| crystal | symmetry | case | theory | remark | work function Φ [eV] |
|---|---|---|---|---|---|
| Ti2NbIn | Cmcm | (001) surface, 4.7 Å film | PBEsol | doubtful: the cells may differ in a second way, such as a distortion that only some of them made, so their differences needn't come from the stated change | 4.43 |